compound & case & method & remark & log10 of the rate constant of crossing the barrier in s⁻¹ (from the adsorbed state, 25 °C) & log10 of the rate constant of crossing the barrier in s⁻¹ (from the adsorbed state, 250 °C) & log10 of the rate constant of crossing the barrier in s⁻¹ (from the adsorbed state, 600 °C) \\
\hline
Si(100)-(2×1):H with one H on each dimer atom & etch step (*Ge)2(*SiH)SiF + HF(g) + H2O(g) → (*Ge)2SiF2 + *SiH2 + H2O(g) (HF breaking the Si-Si dimer bond, with H2O as the proton's relay; Ge in place of two of the site's Si neighbours), 1.18 nm² cell & transition-state theory on ωB97M-V//r²SCAN+rVV10 & r2SCAN+rVV10 missed its lab check on barriers & -6.9 & 0.8 & 4.9 \\